CInZr2 in R-3m, magnesium substituting for indium (Mg_In), 1 out of 7 by PET-MAD-S 1.6 (machine-learned potential) -> substitution energy E_sub 0.90 eV
AuPdSi2Sr in I-4m2, indium substituting for silicon (In_Si), 1 out of 10 by vdW-DF2 -> substitution energy E_sub -0.16 eV
AuCoIr2La6 in R3, ruthenium substituting for iridium (Ru_Ir) (next to 1 Au and 6 La), 1 out of 6 by HSE06 hybrid DFT -> substitution energy E_sub 1.12 eV
PbSSeSn in P2/m, bismuth substituting for lead (Bi_Pb) (next to 4 S and 2 Se), 1 out of 8 by PET-MAD-S 1.6 (machine-learned potential) -> substitution energy E_sub 0.84 eV
Ag4CdGe2S7 in Cc, chlorine substituting for sulfur (Cl_S) (site 6 of 7), 1 out of 14 by GGA-PBEsol -> substitution energy E_sub 0.19 eV
CuNb2Ni9 in P4/mmm, vanadium substituting for niobium, 1 out of 8 by GGA-PBEsol -> substitution energy E_sub 0.25 eV
V2CuAl in P4/mmm, Ni substituting for Cu, 1 in 8 by DFT-LDA (remark: doubtful: it includes the strain energy of another functional's geometry) -> substitution energy E_sub -0.49 eV
N5Nb4 in I4/m, sodium substituting for niobium (Na_Nb), 1 out of 16 by GGA-PBEsol -> substitution energy E_sub 3.01 eV